La3NTe3 in C2/m, no. 12; r2SCAN+rVV10; mh at 14° to [100]: 0.57 m₀; b-axis hole mass mh,b: 1.6 m₀; effective mass of holes at 14° to the ab-plane normal: 1.8 m₀
FeMoO4F in P4/nmm, no. 129; r2SCAN+U; hole eff. mass (ab plane): 1.8 m₀; m*h,∥c: 2.7 m₀
NaH2PO2 in C2/m, no. 12; r2SCAN+rVV10; hole effective mass mh* normal to the (001) plane: 5.3 m₀; b-axis hole mass mh,b: 7.2 m₀; hole eff. mass (a direction): 9.6 m₀
AgPuBr5 in C2/c, no. 15; r2SCAN+rVV10; effective hole mass along a direction tilted 4° from the c axis: 6.8 m₀; b-axis hole mass mh,b: 13 m₀; hole effective mass at 4° from the normal to the bc plane: 14 m₀
ZrICl2 in Cmcm, no. 63; r2SCAN+rVV10; m*h,∥c: 0.062 m₀; hole eff. mass (a direction): 8.6 m₀; b-axis hole mass mh,b: 10 m₀
NiFeTeO6 in P4_2nm, no. 102; r2SCAN+U; hole eff. mass (ab plane): 1.2 m₀
Mg3(AsO4)2 in P2_1/c, no. 14; r2SCAN; mh at 5° to [100]: 3.8 m₀; effective mass of holes at 5° to the ab-plane normal: 19 m₀; b-axis hole mass mh,b: 42 m₀
FrCu2Cl3 in Cmcm; r2SCAN+rVV10; hole eff. mass (a direction): 5.9 m₀; b-axis hole mass mh,b: 6.2 m₀; m*h,∥c: 6.3 m₀